CuScO$_{2}$ doped to 10^19.95 cm⁻³ with zinc and prepared at a growth temperature of 1100 °C, a copper share of 1 and an anion share of 1 by HSE06 defect energies in mass-action equilibrium -> chemical-potential supersaturation 0.146 eV
crystal of GaP with magnesium doping of 10^18.4 per cm³, thermally annealed at 550 °C following 950 °C growth at anion share 0.5 under hydrogen at 10^−1 bar by HSE (33% exact exchange) defect and phase energies in mass action -> chemical-potential supersaturation 0.0921 eV
crystal of ZnSe with nitrogen doping of 10^18 per cm³, thermally annealed at 800 °C following 800 °C growth at anion share 0 under hydrogen at 10^0 bar by HSE (33% exact exchange) defect and phase energies in mass action -> chemical-potential supersaturation -0.271 eV
crystal of ZnTe with arsenic doping of 10^18.2 per cm³, thermally annealed at 250 °C following 500 °C growth at anion share 0.51 under hydrogen at 10^−1 bar by HSE (33% exact exchange) defect and phase energies in mass action -> chemical-potential supersaturation 0.0892 eV
ZnTe, doped with 10^17.9 cm⁻³ P, grown at 700 °C with anion share 0.3 by HSE (33% exact exchange) defect and phase energies in mass action -> chemical-potential supersaturation -0.380 eV
GaSe, doped with 10^17.4 cm⁻³ Cd, grown at 900 °C with anion share 0.98 and 10^−2.5 bar of hydrogen by HSE06 defect and phase energies in mass-action equilibrium -> chemical-potential supersaturation -0.0104 eV